Calculated properties

According to transition-state theory on rev-vdW-DF2//r2SCAN+rVV10, the reaction O-H* + Hf(NMe2)4 → O-Hf(NMe2)3* + HNMe2 (Hf(NMe2)4 = tetrakis(dimethylamido)hafnium) at a full inhibitor layer of butylphosphonic acid (bound by BuPO3H2 + OH* → PC4H10O3* + H2O; 0.7 per nm²) on methylated amorphous SiO2 (a model of SiOCH), with 2.8 Si-CH3 and 1.4 OH per nm² (1.45 nm² cell, gas at 10 Pa) (remark: not checked against measurements; from a constrained structure, not a true saddle; one patch of a glass that a learned potential made; the slab may have a lower form; the top may be a constrained point on the way into the layer; with estimated vibrations) has a decadic logarithm of the rate coefficient in s⁻¹ for reaction out of the adsorbed state at 250 °C of 5.6.